First-principles data

r2SCAN meta-GGA gives a 2D slab of ScTaS$_6$ (Pm, No. 6) (1L) (remark: doubtful: it includes the strain energy of another functional's geometry) a ΔH$_f$ of -1.12 eV/atom.